Simulation summary

| Compound | Method | Remark | Theoretical slab gap [eV] |
|---|---|---|---|
| amorphous SiO2/largely crystalline HfO2 carrying 3.6×10¹⁴ cations/cm² of Tl oxide as a layer | r2SCAN with HSE06's opening | a learned potential made the glass; this method failed its lab check | 4.266 |